DFT results

formula	system	method	remark	O 1s core-level shift from the substrate line (final-state part only) [eV]
(0001)-oriented wurtzite-phase ZnO, surface-hydroxylated to 5.6 bridging OH groups/nm²	surface O atom (bonded to H and 2 Zn; donating an H bond to O; 0.2 Å above the adsorbate-free surface's top heavy atom; one of 2 alike) beside the adsorbed product of the step O-InMe(dmp)* + H2O → O-In(OH)(dmp)* + CH4 (earlier: InMe2(dmp) binds at O-H and loses Me as CH4; dmp = 3-dimethylaminopropyl), adsorption density 0.92 nm⁻²	r²SCAN ΔSCF on r²SCAN+rVV10 geometries	its lab check passed, but had no case like this; the slab has an unscreened polarization field; the product may have lower forms	0.90